{"formula": "CSn2SiO8", "sg": "P3m1, no. 156", "xc": "PW91", "remark": "doubtful: it includes the strain energy of another functional's geometry", "formation energy [eV per atom]": -1.2}
{"formula": "Ge2SeS", "case": "freestanding sheet", "xc": "r2SCAN meta-GGA", "remark": "doubtful: it includes the strain energy of another functional's geometry", "formation energy [eV per atom]": -0.1}
{"formula": "Na2Li2OS", "sg": "R3m, no. 160", "xc": "DFT (PBEsol)", "formation energy [eV per atom]": -1.2}
{"formula": "Ni3Cu3Sn2", "sg": "R-3m, no. 166", "xc": "PET-OMat-S (machine-learned potential)", "formation energy [eV per atom]": -0.1}
{"formula": "PbCd3Se2Te2", "sg": "R3m", "xc": "r2SCAN meta-GGA", "remark": "doubtful: it includes the strain energy of another functional's geometry", "formation energy [eV per atom]": -0.5}
{"formula": "In2Ga", "sg": "Cmcm, no. 63", "xc": "DFT-LDA", "formation energy [eV per atom]": 0.0}
{"formula": "CsS2O6", "sg": "Fd-3m, no. 227", "xc": "r²SCAN+D4", "formation energy [eV per atom]": -0.7}
{"formula": "Mn4Sn2O9F2", "sg": "C2/m, no. 12", "xc": "PBE+U", "formation energy [eV per atom]": -1.8}
{"formula": "TiW3N2", "sg": "Imm2, no. 44", "xc": "DFT (PBEsol)", "formation energy [eV per atom]": -0.6}
{"formula": "Pt2Mo-type VNi2", "xc": "DFT (PBEsol)", "formation energy [eV per atom]": -0.3}
{"formula": "Pt2ReGa", "sg": "Fm-3m, no. 225", "xc": "DFT (PBEsol)", "formation energy [eV per atom]": 0.2}
{"formula": "Al3PAs2", "sg": "Cm, no. 8", "xc": "WC", "formation energy [eV per atom]": -0.5}
{"formula": "magnesium metagermanate (MgGeO3)", "sg": "R32, no. 155", "experiment": "MgGeO3 (phase not stated): formation enthalpy = -1208.3 kJ/mol (298 K)", "xc": "MACE-MPA-0+D3(BJ) (machine-learned potential)", "formation energy [eV per atom]": -2.3}
{"formula": "Ti3ZrSi4", "sg": "Pmmm, no. 47", "xc": "DFT (PBEsol)", "formation energy [eV per atom]": -0.6}
{"formula": "NdCoAuSi3", "sg": "P-6m2, no. 187", "xc": "MACE-MPA-0 (machine-learned potential)", "remark": "not the ground state", "formation energy [eV per atom]": -0.4}
{"formula": "PbCd4S4Se", "sg": "I-4m2, no. 119", "xc": "RPBE", "remark": "doubtful: it includes the strain energy of another functional's geometry", "formation energy [eV per atom]": -0.5}
{"formula": "In3GaAl2N6", "sg": "Cm", "xc": "MACE-MPA-0 (machine-learned potential)", "formation energy [eV per atom]": -0.5}
{"formula": "HfReS2Te2", "sg": "Imm2", "xc": "PET-MAD-S 1.6 (machine-learned potential)", "formation energy [eV per atom]": -0.8}
{"formula": "PtNi2Cu", "sg": "P-6m2", "xc": "DFT (PBE)", "formation energy [eV per atom]": 0.0}
{"formula": "Pb2TiMoO6", "sg": "Fm-3m", "xc": "DFT (PBE)", "formation energy [eV per atom]": -1.9}
{"formula": "TiPdAgIn", "sg": "F-43m, no. 216", "xc": "DFT (PBE)", "remark": "doubtful: it includes the strain energy of another functional's geometry", "formation energy [eV per atom]": -0.2}
{"formula": "KYSTe", "sg": "R3m, no. 160", "xc": "DFT (PBE)", "formation energy [eV per atom]": -1.6}
{"formula": "scandium aluminate (ScAlO3)", "sg": "R32, no. 155", "xc": "MACE-MPA-0+D3(BJ) (machine-learned potential)", "formation energy [eV per atom]": -3.4}
{"formula": "Hf3TiS8", "sg": "P2/m, no. 10", "xc": "PBE+D3(BJ)", "formation energy [eV per atom]": -1.6}